DFT results

the transition state in the aqueous cleavage of the Ti-O bond of TiF3-OTi(OH)3 (a cluster model of TiO2) by water, 3 further explicit waters, in pure water, hydrolysis; at this point: Ti-O breaks / B3LYP-D4/C-PCM / Ti–O distance to the leaving group 3.026 Å / magnitude of the imaginary wavenumber 98 cm^-1
first saddle point along the Ti–O bond-breaking path for TiF₃-OTi(OH)₃ (TiO₂ cluster model) + F⁻ in water, 3 further explicit waters, etchant at 1 mol/L, a path on which the metal first binds the new group; at this point: Ti-F forms and H transfer / B3LYP-D4/C-PCM / Ti–O distance to the leaving group 1.796 Å / magnitude of the imaginary wavenumber 110 cm^-1 / internuclear distance of the nascent Ti–F bond 3.024 Å / attack angle relative to the bond to the leaving group 75 deg
second transition state in the aqueous cleavage of the Ti-O bond of Ti(OH)3-OSi(OH)3 (a cluster model of a silicate of Ti) by HF with H3O⁺, 3 further explicit waters, etchant at 1 mol/L, its parts already together, a path on which the metal first binds the new group; at this point: H transfer / B3LYP-D4/C-PCM / Ti–O distance to the leaving group 2.016 Å / magnitude of the imaginary wavenumber 559 cm^-1
transition state in the aqueous cleavage of the Ti-O bond of Ti(OH)3-OTi(OH)3 (a cluster model of TiO2) by water, 3 further explicit waters, in pure water, hydrolysis; at this point: Ti-O breaks / B3LYP-D4/C-PCM / Ti–O distance to the leaving group 2.945 Å / magnitude of the imaginary wavenumber 69 cm^-1
Int2 (Ti(OH)₂F-OTi(OH)₃ + HCl, Ti–O cleavage, TiO₂ cluster model, aq.), 3 further explicit waters, etchant at 1 mol/L, its parts already together, a path on which the metal first binds the new group; at this point: with the bond whole and a new group other than water on the metal / B3LYP-D4/C-PCM / Ti–O distance to the leaving group 2.056 Å / Ti-Cl bond length (entering group) 2.362 Å / angle between the newly formed bond and the leaving-group bond 154 deg
first intermediate on the reaction profile for Ti-O bond breaking in water with HF as the etchant (TiO₂ represented by the Ti(OH)₂F-OTi(OH)₃ cluster), 3 further explicit waters, etchant at 1 mol/L, a path on which the metal first binds the new group; at this point: with the bond whole and a new group other than water on the metal / B3LYP-D4/C-PCM / Ti–O distance to the leaving group 1.800 Å
an intermediate of the gas-phase ligand exchange Ti(CH3CH(CH3)O)4 + AlH3 → TiH(CH3CH(CH3)O)3 + AlH2(CH3CH(CH3)O), singlet, with both the old and the new bonds / ωB97X-D3(BJ) / length of the Ti–O bond that is cleaved in the reaction 1.97 Å / MBO of the Ti–O bond that breaks in the reaction 0.47 / length of the Al–H bond that is cleaved in the reaction 1.65 Å / MBO of the Al–H bond that breaks in the reaction 0.65 / r_Ti–H (bond formed during the reaction) 2.08 Å / Ti-H Mayer bond order (bond formed by the reaction) 0.28
TS3 structure on the aqueous-phase pathway for Ti–O scission of Ti(OH)₂F-OTi(OH)₃ (a molecular model of TiO₂) by the HF₂⁻ anion, 3 further explicit waters, etchant at 1 mol/L, a path on which the metal first binds the new group; at this point: Ti-O breaks / B3LYP-D4/C-PCM / Ti–O distance to the leaving group 2.937 Å / magnitude of the imaginary wavenumber 103 cm^-1
second intermediate in the aqueous cleavage of the Ti-O bond of Ti(OH)3-OSi(OH)3 (a cluster model of a silicate of Ti) by HF2⁻, 3 further explicit waters, etchant at 1 mol/L, a path on which the metal first binds the new group; at this point: with the bond whole and a new group other than water on the metal / B3LYP-D4/C-PCM / Ti–O distance to the leaving group 1.867 Å
first transition state in the aqueous cleavage of the Ti-O bond of Ti(OH)3-OSi(OH)3 (a cluster model of a silicate of Ti) by HCl, 3 further explicit waters, etchant at 1 mol/L, its parts already together, a path on which the metal first binds the new group; at this point: Ti-Cl forms / B3LYP-D4/C-PCM / Ti–O distance to the leaving group 1.866 Å / magnitude of the imaginary wavenumber 136 cm^-1 / internuclear distance of the nascent Ti–Cl bond 2.921 Å / attack angle relative to the bond to the leaving group 82 deg
gaseous Ti(OEt)2⁻, doublet, anion of: diethoxotitanium / ωB97X-D3(BJ) / distance from central Ti to ligand O 1.849 Å / angle O-Ti-O 178 deg
third intermediate in the aqueous cleavage of the Ti-O bond of Ti(OH)3-OTi(OH)3 (a cluster model of TiO2) by H3PO4, 3 further explicit waters, etchant at 1 mol/L, a path on which the metal first binds the new group; at this point: with the bond whole and a new group other than water on the metal / B3LYP-D4/C-PCM / Ti–O distance to the leaving group 2.118 Å
fourth transition state in the aqueous cleavage of the Ti-O bond of Ti(OH)3-OTi(OH)3 (a cluster model of TiO2) by HO2⁻ (keeping its O-O bond), 3 further explicit waters, etchant at 1 mol/L, a path on which the metal first binds the new group; at this point: H transfer / B3LYP-D4/C-PCM / Ti–O distance to the leaving group 1.939 Å / magnitude of the imaginary wavenumber 532 cm^-1
TS3 structure on the aqueous-phase pathway for Ti–O scission of TiF₃-OTi(OH)₃ (a molecular model of TiO₂) by the HF₂⁻ anion, 3 further explicit waters, etchant at 1 mol/L, a path on which the metal first binds the new group; at this point: H transfer / B3LYP-D4/C-PCM / Ti–O distance to the leaving group 2.079 Å / magnitude of the imaginary wavenumber 711 cm^-1
first intermediate on the reaction profile for Ti-O bond breaking in water with H₃PO₄ as the etchant (TiO₂ represented by the Ti(OH)₃-OTi(OH)₃ cluster), 3 further explicit waters, etchant at 1 mol/L, a path on which the metal first binds the new group; at this point: with the bond whole and a new group other than water on the metal / B3LYP-D4/C-PCM / Ti–O distance to the leaving group 1.917 Å
the second transition state in the aqueous cleavage of the Ti-O bond of Ti(OH)2F-OTi(OH)3 (a cluster model of TiO2) by HF2⁻, 3 further explicit waters, etchant at 1 mol/L, a path on which the metal first binds the new group; at this point: Ti-F forms / B3LYP-D4/C-PCM / Ti–O distance to the leaving group 1.827 Å / magnitude of the imaginary wavenumber 70 cm^-1 / internuclear distance of the nascent Ti–F bond 3.143 Å / attack angle relative to the bond to the leaving group 77 deg